When HfTi3O8 in Pmmm (+0.8% uniaxial strain along [010]) is calculated with GFN1-xTB (tight binding), the strain-induced change in total energy is 0.492 meV per atom and the uniaxial normal stress (compression negative) is 2.018 GPa. We ran PBEsol on BaSrZrSnO6 in F-43m, no. 216 (uniaxially strained by +1.5% along [001]) and found that its strain-induced change in total energy is 2.582 meV per atom and its uniaxial normal stress (compression negative) is 3.765 GPa. When orthorhombic zinc monoantimonide in Pbca, no. 61 (uniaxially strained by -2% along [100]) is calculated with PBEsol, the strain-induced change in total energy is 2.400 meV per atom and the uniaxial normal stress (compression negative) is -1.624 GPa. We ran SevenNet-l3i5 (machine-learned potential) on lead metastannate in I4/m, no. 87 (-3% biaxial strain parallel to (001), zero out-of-plane strain) and found that its strain-induced change in total energy is 8.885 meV per atom and its average in-plane stress (σxx + σyy)/2 (tensile > 0) is -2.820 GPa. When Nb2AsP3 in Cm, no. 8 (uniaxially strained by -2.25% along [001], zero transverse strain) is calculated with PBEsol, the strain-induced change in total energy is 8.116 meV per atom and the uniaxial normal stress (compression negative) is -6.962 GPa. We ran PET-OMat-S (machine-learned potential) on NiAs-type molybdenum mononitride ((10-10) in-plane biaxial strain of -1.6%) and found that its strain-induced change in total energy is 10.81 meV per atom and its average in-plane stress (σxx + σyy)/2 (tensile > 0) is -10.92 GPa. We ran rigid-ion Morse (force field) on TiSn2Si3O12 in P2 (+2% biaxial strain in the (100) plane, other dimensions held) and found that its strain-induced change in total energy is 1.763 meV per atom and its average in-plane stress (σxx + σyy)/2 (tensile > 0) is 0.847 GPa. We ran PET-OMat-S (machine-learned potential) on SnWO5 in Pm, no. 6 (+2.25% biaxial strain parallel to (010), zero out-of-plane strain) and found that its strain-induced change in total energy is 14.42 meV per atom and its average in-plane stress (σxx + σyy)/2 (tensile > 0) is 6.681 GPa. When Sr2HfRuO6 in C2/m, no. 12 ((001) in-plane biaxial strain of -1%) is calculated with MACE-MPA-0 (machine-learned potential), the strain-induced change in total energy is 1.859 meV per atom and the average in-plane stress (σxx + σyy)/2 (tensile > 0) is -2.247 GPa. When InGa4As2Sb3 in R3m, no. 160 ((0001) in-plane biaxial strain of +1%) is calculated with PET-OMat-S (machine-learned potential), the strain-induced change in total energy is 1.895 meV per atom and the average in-plane stress (σxx + σyy)/2 (tensile > 0) is 1.042 GPa. When Mg2ZnO3 in I4/mmm (-1.6% uniaxial strain along [100]) is calculated with rigid-ion Morse (force field), the strain-induced change in total energy is 2.045 meV per atom and the uniaxial normal stress (compression negative) is -4.440 GPa. We ran PBE on Si6GeSn5 in P3m1, no. 156 (-3% biaxial strain parallel to (0001), zero out-of-plane strain) and found that its strain-induced change in total energy is 24.37 meV per atom and its average in-plane stress (σxx + σyy)/2 (tensile > 0) is -5.102 GPa. When ZrTiO4 in P2/c (-2.4% biaxial strain in the (001) plane) is calculated with PET-OMat-S (machine-learned potential), the strain-induced change in total energy is 11.72 meV per atom and the average in-plane stress (σxx + σyy)/2 (tensile > 0) is -5.990 GPa. When GaAl in R-3m (-1% biaxial strain in the (0001) plane) is calculated with PBEsol (remark: doubtful: the k-mesh, or the interpolation on it, may be too coarse), the strain-induced change in total energy is 1.286 meV per atom and the average in-plane stress (σxx + σyy)/2 (tensile > 0) is -0.327 GPa. When an ultrathin sheet of GeBi2Se2Te2 (εyy = +2%, other strain components zero, y in-plane and ⊥ shortest lattice vector) is calculated with optB88-vdW, the strain-induced change in total energy is 1.951 meV per atom and the uniaxial stress (tension positive) is 1.407 N/m. When AlNbO4 in Pnc2 (-2.25% biaxial strain in the (100) plane) is calculated with PBEsol, the strain-induced change in total energy is 13.53 meV per atom and the average in-plane stress (σxx + σyy)/2 (tensile > 0) is -9.724 GPa.